## hydroxylated α-Al2O3(0001) termination with 15.3 μ-OH/nm², F atom (bonded to Br; accepting 2 H bonds from O; one of 3 alike) of intact adsorbed BrF3, at a coverage of 0.73/nm²
r2SCAN+rVV10 results
bond length F-Br: 1.90 Å
shortest hydrogen-bond length from H to its acceptor (accepted from O): 1.84 Å
height above the adsorbate-free surface's top heavy atom: 2.4 Å